First-principles data

r2SCAN gives indium niobate (space group Pnc2) (-1.2% biaxial strain parallel to (001)) a lattice constant a of 5.138 Å, a lattice constant b of 4.773 Å, a lattice constant c of 5.886 Å, a density of 6.253 g/cm³, a mean distance to the nearest neighbour of 1.934 Å and a shortest distance from O to its first shell of neighbours of 1.871 Å.

r2SCAN gives intermetallic Mg2LaAg (space group F-43m) a lattice constant a of 7.323 Å, a density of 4.996 g/cm³ and a mean distance to the nearest neighbour of 3.171 Å.